First-principles data

Calculations on BaPb2P2O8 (R3m) with SevenNet-l3i5+D3(BJ) (machine-learned potential) yield a minimum optical phonon frequency ω_min at the Γ point (imaginary modes negative) of -80.58 cm⁻¹.
With MACE-MPA-0 (machine-learned potential), we obtain for SmMnGe (No. 129) an isotropic shear modulus μ (Hill approximation) of 34.16 GPa, an E_Hill of 86.64 GPa, a C11 of 103.8 GPa, a C12 of 35.56 GPa, a C13 of 49.47 GPa and a C33 of 84.12 GPa.
Calculations on Co3NiAl2 (No. 8) with hybrid DFT (HSE06) (remark: doubtful: it includes the strain energy of another functional's geometry) yield a formation energy of -0.36 eV/atom.
Calculations on Ti2FeIr2CuGa2 (No. 115) (-1.5% biaxial strain in (001), no Poisson relaxation) with BEEF-vdW yield a DOS within ~0.2 eV of E_F of 0.474 states/eV per atom, a spin polarisation near the Fermi level of 20.72 % and a largest single-site spin moment (m_max) of 1.403 μB.
Calculations on Cs3Rb2CuBiSb (No. 160) (at 2 GPa) with hybrid DFT (HSE06) yield a lattice parameter a of 6.177 Å, a cell parameter along the c axis of 28.50 Å, a theoretical density of 5.099 g/cm^3, a mean distance to the closest neighbouring atom of 3.238 Å, a distance from bismuth to the closest atom in its first coordination shell of 2.562 Å and a distance from bismuth to the furthest atom in its first coordination sphere of 2.562 Å.
Calculations on BeZnSeTe (No. 25) ((010)-plane biaxial strain: -3%) with DFT (r2SCAN) yield an ε(0) of 9.0.
With DFT (r2SCAN), we obtain for Mn2Fe3Pt2Ni (No. 25) (at 3 GPa) (remark: not the ground state) a lattice parameter a of 3.494 Å, a lattice parameter b of 5.521 Å, a cell parameter along the c axis of 5.529 Å, a theoretical density of 11.31 g/cm^3, a mean distance to the closest neighbouring atom of 2.601 Å and a distance from iron to the closest atom in its first coordination shell of 2.588 Å.
Calculations on ScSiTe3 (P-31m) with HSE06+D3 yield a calculated band gap of 1.24 eV.
With PET-OMAD-S (machine-learned potential), we obtain for Cd2SnSiAs4 (Ama2) a shear sound speed (polycrystalline) of 2.100 km s⁻¹ and a Debye temperature (elastic) of 236.4 K.
Calculations on YHf2Al4 (No. 139) ((001)-plane biaxial strain: -1.6%) with vdW-DF-C09 yield a DOS within ~0.2 eV of E_F of 0.783 states/eV per atom.
With WC, we obtain for Sc3CoIn2 (No. 123) a DOS within ~0.2 eV of E_F of 0.521 states/eV per atom, a spin polarisation near the Fermi level of -10.35 % and a largest single-site spin moment (m_max) of 0.705 μB.
With DFT-PBEsol, we obtain for TiTaMoIr (No. 216) a minimum optical phonon frequency ω_min at the Γ point (imaginary modes negative) of 162.2 cm⁻¹.